DFT results

## mixed-valence perovskite CsAuBr3, structure relaxed with r2SCAN+rVV10
TASK results
calculated band gap: 0.49 eV
lab value: optical gap 1.6 eV (distorted perovskite, optical reflectivity)